First-principles data

monoclinic HfO2, vacant O site adjacent to substitutional N on the O site (Va_O–N_O), charge +1, on the O site with 3 Hf at 2.04 to 2.14 Å and the O site with 4 Hf at 2.14 to 2.25 Å
functional: r²SCAN
q_Bader(O) for one atom 4.0 Å from the defect center: -1.35 e
q_Bader(O) for one atom 5.0 Å from the defect center: -1.32 e
q_Bader(Hf) for one atom 5.0 Å from the defect center: 2.66 e
q_Bader(O) for one atom 5.1 Å from the defect center: -1.34 e

rutile SnO2 [P42/mnm, #136], substitutional Ta on the Sn site (Ta_Sn), charge +1
functional: r²SCAN
average Bader charge of 6 O atoms 2.0 Å from the defect center: -1.26 e
average Bader charge of 2 Sn atoms 3.2 Å from the defect center: 2.58 e
average Bader charge of 4 O atoms 3.6 Å from the defect center: -1.28 e
average Bader charge of 3 Sn atoms 3.7 Å from the defect center: 2.58 e

bare α-Al2O3(0001), surface O atom (bonded to 2 Al, and to W of the adsorbate; 0.6 Å above the adsorbate-free surface's top heavy atom) beside intact adsorbed WF6, coverage 0.73 per nm²
functional: r²SCAN on r²SCAN+rVV10 geometries
remark: partly dissociated, with a bond stretched by over 18%; at best metastable, as a reacted form is lower; a bond of the surface opens
ground-state partial charge on O from Bader analysis: -1.27 e

(101) surface of α-cristobalite SiO2 with a single-silanol density of 4.9 nm⁻², surface O atom (bonded to H and Si, and to Hf of the adsorbate; level with the adsorbate-free surface's top heavy atom) beside the adsorbed product of the step O-Hf(NEtMe)3* + H2O → O-Hf(NEtMe)2(OH)* + HNEtMe (earlier: Hf(NEtMe)4 binds at O-H and loses NEtMe as HNEtMe), coverage 0.61 per nm²
functional: r²SCAN on r²SCAN+rVV10 geometries
remark: the product may have lower forms
ground-state partial charge on O from Bader analysis: -1.48 e
Bader charge on core-ionised O, counting the hole's positive charge: -1.05 e